{"compound": "ThGdKTe6", "space_group": "Imm2, #44", "method": "DFT-r2SCAN", "mean atomic volume [Å³ per atom]": 36.3}
{"compound": "I4/mmm Ca4P2O(110) on F-43m GaAs(100)", "method": "r²SCAN+rVV10 with HSE06 band edges", "valence band lineup (Ca4P2O measured from GaAs) [eV]": -0.572, "conduction band lineup (Ca4P2O measured from GaAs) [eV]": 0.158}